Simulation summary

DFT (PBEsol) run on YbScRh2Te2 (P-4m2, tetragonal), -1% biaxial strain in the (001) plane (remark: doubtful: two programs disagree under PBEsol) finished: D(E) averaged from about 0.2 eV below to about 0.2 eV above EF = 0.560 states/eV per atom, strain energy Es = 2.643 meV per atom
hybrid DFT (HSE06) run on Li5HF4 (R-3m, rhombohedral) finished: effective mass of electrons = 0.70 m_0
SevenNet-0 (machine-learned potential) run on Cs3In3P2 (R-3m, rhombohedral) (remark: doubtful: it relaxed to a cell whose proportions differ from the given one's by over 8%) finished: E_f = -0.17 eV atom⁻¹
DFT (PBEsol) run on ordered Ge0.9Si0.1 (I-4, tetragonal) finished: computed direct gap Eg,dir = 0.256 eV
DFT (PBEsol) run on germanium(IV) selenide (I-42d, tetragonal), +1.6% biaxial strain in the (001) plane finished: reciprocal of the direction-averaged inverse hole effective mass = 0.401 m_0, strain energy Es = 0.130 meV per atom, mean biaxial stress (tension positive) = 0.160 GPa
DFT (PBEsol) run on ZnVO3 (R-3, rhombohedral) finished: D(E) averaged from about 0.4 eV below to about 0.4 eV above EF = 0.519 states/eV per atom, spin polarization ratio near the Fermi energy = 81.97 %, maximum local spin moment = 0.970 Bohr magnetons
DFT (r2SCAN) run on Nb5VCoAg (Pmm2, orthorhombic) finished: D(E) averaged from about 0.2 eV below to about 0.2 eV above EF = 1.017 states/eV per atom
MACE-MPA-0 (machine-learned potential) run on Nb2Cr3Ru (R-3m, rhombohedral) finished: second-order elastic constant C44 = 69.21 GPa, ν_VRH = 0.351, longitudinal sound speed in the polycrystalline material = 5.838 km s⁻¹, S-wave velocity of the polycrystalline material = 2.795 km s⁻¹, Debye temperature (elastic) = 384.8 K